Computed values

GAM predicts that CsBe$_{4}$P$_{3}$ in P4/mmm (-1% axial strain in the [100] direction) (remark: doubtful) has an average ε$_{∞}$ of 9.026 and a mean long-wavelength refractive index of 3.004.